Calculated properties

r2SCAN meta-GGA gives dissolved Cd in Nb4N3 (I4/mmm) (rich limits set by the pure elements or spontaneous vacancies, ignoring other compounds) (remark: not checked against measurements) an equilibrium activation energy of diffusion as an interstitial, from its most stable site (Nb-rich) of 7.15 eV and an equilibrium activation energy of diffusion as an interstitial, from its most stable site (N-rich) of 8.78 eV.
RPBE on r²SCAN geometries predicts that Ti impurity in diniobium nitride (P-31m, No. 162) (Δμi ≤ 0 and vacancy E_f ≥ 0 as the only bounds on the rich limits, no limits from other compounds) (remark: not checked against measurements) has an equilibrium activation energy of diffusion as an interstitial, from its most stable site (Nb-rich) of 7.23 eV and an equilibrium activation energy of diffusion as an interstitial, from its most stable site (N-rich) of 8.45 eV.
optB86b-vdW on r²SCAN geometries gives Nb impurity in molybdenum phosphide (P-6m2, No. 187) (Δμi ≤ 0 and vacancy E_f ≥ 0 as the only bounds on the rich limits, no limits from other compounds) (remark: not checked against measurements) an equilibrium activation energy of diffusion as an interstitial, from its most stable site (Mo-rich) of 8.48 eV and an equilibrium activation energy of diffusion as an interstitial, from its most stable site (P-rich) of 9.85 eV.
r2SCAN meta-GGA gives Au impurity in niobium mononitride (P-6m2, No. 187) (Δμi ≤ 0 and vacancy E_f ≥ 0 as the only bounds on the rich limits, no limits from other compounds) (remark: not checked against measurements) an equilibrium activation energy of diffusion as an interstitial, from its most stable site (Nb-rich) of 9.88 eV and an equilibrium activation energy of diffusion as an interstitial, from its most stable site (N-rich) of 12.54 eV.